* (010)-oriented ordered Hg0.4Zn0.6S0.8Se0.2 surface (#8), film thickness 7.9 Å: BEEF-vdW electron affinity 4.58 eV
* Ti3Br2Cl4 (P1): RPA@r2SCAN E_f -1.59 eV atom⁻¹
* Ca4Fe4P4CN3 (I4mm): r2SCAN-L near-Fermi-level density of states (DOS, window half-width ≈ 0.4 eV) 0.455 states/eV per atom
* (11-20)-oriented NiAs-type palladium monotelluride surface, film thickness 6.2 Å: vdW-DF3-opt1 surface energy γ 0.71 J/m²
* GaPdO2 (#194), neutral H_i defect, vs. pure elements, 32 atoms/cell: PET-OMAD-S (machine-learned potential) E_f -0.45 eV
* (10-10)-oriented Ga3RhIr2Zr3 surface (#189), film thickness 6.2 Å: PBEsol near-Fermi-level density of states (DOS, window half-width ≈ 0.2 eV) 1.023 states/eV per atom
* CoAsP (#14): TPSS optical absorption threshold at 10 per micron 1.017 eV, R(589 nm) 51.18 %, n(589 nm) 5.442, imaginary part of the refractive index at 589 nm 1.758, n(193 nm) 1.515, imaginary part of the refractive index at 193 nm 2.648
* ZnAgY4 (#123): r2SCAN near-Fermi-level density of states (DOS, window half-width ≈ 0.4 eV) 1.147 states/eV per atom